Formula & Space group & Case & Functional & Remark & Result \\
\hline
InAl$_2$P$_3$ & P3m1, #156 & (0001) biaxial strain, ε = -1.2% & DFT-PBEsol & - & hole mass (harmonic mean over directions) 0.302 m_e; energy relative to the unstrained cell 3.367 meV/atom; mean in-plane stress, positive in tension -2.071 GPa \\
ScGe$_2$SbTe$_5$ & P3m1, #156 & (0001) biaxial strain, ε = -0.8% & rVV10 & - & hole mass (harmonic mean over directions) 0.159 m_e; energy relative to the unstrained cell 0.961 meV/atom; mean in-plane stress, positive in tension -0.643 GPa \\
Na$_2$AlInSi$_4$O$_{12}$ & C2, #5 & (001) plane strained biaxially by +2.4%, remaining dimensions unchanged & mBJ & - & hole mass (harmonic mean over directions) 4.292 m_e \\
MgCd$_2$ZnSe$_4$ & I-4, #82 & - & DFT-PBE & - & hole mass (harmonic mean over directions) 0.267 m_e; shear modulus (Hill average) 17.63 GPa; Young's modulus (Hill average) 47.09 GPa; elastic constant C11 61.89 GPa; elastic constant C12 40.80 GPa \\
BaAu$_2$O$_4$ & I4$_1$/a, #88 & - & DFT (r2SCAN) & doubtful & hole mass (harmonic mean over directions) 1.984 m_e \\
InGa5Te6 & Cm & - & DFT (LDA) & doubtful: the gap is so narrow that the bands may be inverted & hole mass (harmonic mean over directions) 0.123 m_e \\
Sr$_2$HfSnO$_6$ & Fm-3m, #225 & P = 6 GPa & DFT-PBE & doubtful & hole mass (harmonic mean over directions) 1.192 m_e \\
CuAu-ordered GaAlAs$_2$ & P-4m2, #115 & (001) plane strained biaxially by -1.5%, remaining dimensions unchanged & DFT (LDA) & - & hole mass (harmonic mean over directions) 0.170 m_e; energy relative to the unstrained cell 5.479 meV/atom; mean in-plane stress, positive in tension -2.729 GPa \\